Calculated properties

amine-functionalized monoclinic HfO$_{2}$(001) bearing 3.8 bridging NH$_{2}$ and 3.8 bridging OH groups per square nanometer, reaction HfCl4 → HfCl3* + Cl*, lateral cell area: 1.06 nm² | r2SCAN+rVV10 (remark: this method missed its lab check on barriers; a lower path may exist; the slab has a lower form) | activation barrier from the adsorbed state: 1.74 eV | transition-state energy referenced to the reactants at infinite separation: -0.65 eV
bare TiN(100) slab, reaction Ru(tmm)(CO)3 → Ru(tmm)(CO)2* + CO* (Ru(tmm)(CO)3 = tricarbonyl(trimethylenemethane)ruthenium) at a full inhibitor layer of isopropanol (bound by iPrOH → C3H7O* + ½ H2; 5.0 per nm²), in-plane cell area 1.78 nm², pressure of the gas 10 Pa | transition-state theory on r2SCAN+rVV10 (remark: not checked against measurements; the product can fall back, so it assumes a further step that takes 1 s; with estimated vibrations) | log10 of net reaction events per site per second at 150 °C, disregarding competing reactions: -25.2 | log10 of net reaction events per site per second at 250 °C, disregarding competing reactions: -21.0 | log10 of net reaction events per site per second at 350 °C, disregarding competing reactions: -19.3
a-SiO$_{2}$ slab with 4.1 surface OH per nm², tricarbonyl(trimethylenemethane)ruthenium adsorbed on a full inhibitor layer of (dimethylamino)dimethyl(octyl)silane (bound by SiMe2(nOct)(NMe2) + H* → SiC10H23* + C2H7N; 2.8 per nm²), less one molecule per cell,, lateral cell area: 1.45 nm² | transition-state theory on r2SCAN+rVV10 (remark: not checked against measurements; one patch of a glass that a learned potential made; the reference layer relaxed to a lower form; the slab has a lower form; with estimated vibrations) | activation energy for molecular desorption from the Arrhenius equation at 250 °C: 0.59 eV | log10 of the pre-exponential for desorption of the adsorbed molecule without reaction, in s⁻¹, at 250 °C: 17.6 | log10 of the molecular desorption rate constant in s⁻¹ at 150 °C: 10.5 | log10 of the molecular desorption rate constant in s⁻¹ at 250 °C: 11.8 | log10 of the molecular desorption rate constant in s⁻¹ at 350 °C: 12.7
W (110), bare, tetrakis(dimethylamido)hafnium adsorbed on a full inhibitor layer of dichlorodimethylsilane (bound by SiMe2Cl2 → SiC2H6* + 2 Cl*; 2.0 per nm²), less one molecule per cell,, in-plane cell area 1.48 nm², pressure of the gas 10 Pa | transition-state theory on rev-vdW-DF2//r2SCAN+rVV10 (remark: not checked against measurements; with estimated vibrations) | log10 of the fractional coverage of physisorbed or chemisorbed intact molecules in equilibrium with the gas at 250 °C, not counting reactions: -7.8